With HSE06, we obtain for Cs3Cu2MnCl9 (cesium copper manganese chloride) (space group P-3m1) a largest absolute integrated magnetization in any Mn atomic sphere of 4.51 μB and a largest absolute integrated magnetization in any Cu atomic sphere of 0.66 μB.
Calculations on Rb3Cr2SnBr9 (rubidium chromium tin bromide) (space group P-3m1) with HSE06 yield a largest absolute integrated magnetization in any Cr atomic sphere of 3.74 μB.
Calculations on BiNiO6Te (space group P-31c) with HSE06 yield a largest absolute integrated magnetization in any Ni atomic sphere of 1.20 μB and a largest absolute integrated magnetization in any O atomic sphere of 0.10 μB.
Calculations on Mn3NbO24P6 (space group R3) with HSE06 yield a largest absolute integrated magnetization in any Mn atomic sphere of 2.79 μB and a largest absolute integrated magnetization in any O atomic sphere of 0.18 μB.
Calculations on CaCr4O8 (calcium chromium oxide) (space group R-3m) with HSE06 yield a largest absolute integrated magnetization in any Cr atomic sphere of 2.58 μB.
With HSE06, we obtain for Sr2PdAlO6 (strontium palladium aluminum oxide) (space group R-3m) a largest absolute integrated magnetization in any O atomic sphere of 0.37 μB and a largest absolute integrated magnetization in any Pd atomic sphere of 0.14 μB.
With HSE06, we obtain for HgCrF6 (mercury chromium fluoride) (space group P-1) a largest absolute integrated magnetization in any Cr atomic sphere of 1.64 μB.
With HSE06, we obtain for Ba3PaO6 (barium protactinium oxide) (space group R-3) a largest absolute integrated magnetization in any O atomic sphere of 0.26 μB.
With HSE06, we obtain for TlCu2F8 (thallium copper fluoride) (space group I422) a largest absolute integrated magnetization in any Cu atomic sphere of 0.81 μB.
With HSE06, we obtain for cerium oxychloride (space group P4/nmm) a largest absolute integrated magnetization in any Ce atomic sphere of 0.94 μB.
With HSE06, we obtain for K3CeF8 (potassium cerium fluoride) (space group Pm-3m) a largest absolute integrated magnetization in any F atomic sphere of 0.14 μB.
With HSE06, we obtain for Pa2NHSe2 (space group Ibam) a largest absolute integrated magnetization in any Pa atomic sphere of 0.81 μB.
Calculations on RbCoFe2Cl8 (rubidium cobalt iron chloride) (space group P-1) with HSE06 yield a largest absolute integrated magnetization in any Fe atomic sphere of 4.05 μB, a largest absolute integrated magnetization in any Co atomic sphere of 2.67 μB and a largest absolute integrated magnetization in any Cl atomic sphere of 0.19 μB.
Calculations on Li4Cu3MnO8 (lithium copper manganese oxide) (space group R-3m) with HSE06 yield a largest absolute integrated magnetization in any Mn atomic sphere of 2.82 μB, a largest absolute integrated magnetization in any Cu atomic sphere of 1.05 μB and a largest absolute integrated magnetization in any O atomic sphere of 0.38 μB.
Calculations on P2S8Ti3 (space group P-3m1) with HSE06 yield a largest absolute integrated magnetization in any Ti atomic sphere of 0.80 μB.
With HSE06, we obtain for LiAgRhCl6 (space group P-31c) a largest absolute integrated magnetization in any Rh atomic sphere of 0.56 μB.
With HSE06, we obtain for Cs2NaMnBr6 (space group P-3m1) a largest absolute integrated magnetization in any Mn atomic sphere of 4.23 μB.
With HSE06, we obtain for Li3Fe2Cl8 (lithium iron chloride) (space group C2/m) a largest absolute integrated magnetization in any Fe atomic sphere of 4.09 μB and a largest absolute integrated magnetization in any Cl atomic sphere of 0.16 μB.
Calculations on K3AgCu2Br8 (potassium silver copper bromide) (space group P-3m1) with HSE06 yield a largest absolute integrated magnetization in any Cu atomic sphere of 0.55 μB.
Calculations on Rb3LiCu2Br8 (space group P-3m1) with HSE06 yield a largest absolute integrated magnetization in any Cu atomic sphere of 0.63 μB.